DFT results

1. subsurface interstitial Cl under the Al-terminated γ-TiAl(110) surface, indices of the four-atom cell, 1.5 Cl atoms/nm², most stable site up to 2.15 Å deep: rev-vdW-DF2 (remark: metastable, as a structure with a displaced host atom lies lower) largest host-lattice atomic displacement u_max 0.85 Å, host-lattice strain energy 2.62 eV
2. OH-terminated amorphous SiO₂ (4.1 OH nm⁻²), band of the Si-O stretch of OH bonded to Si (mixed with the motion of the slab's own bonds; the lower in wavenumber of 2 such; one mode per cell) at the reacting site before the step O-H* + (O)2Hf(C5H5)(NMe2)* → (O)3Hf(C5H5)* + HNMe2 (earlier: HfCp(NMe2)3 binds at O-H and loses NMe2 as HNMe2, then the grafted group loses NMe2 as HNMe2 to another O-H), 1.5 nm² supercell: DFT-PBEsol (remark: one small patch, and a learned potential made the glass) mean internuclear distance r of the bonds taking part in the stretch 1.636 Å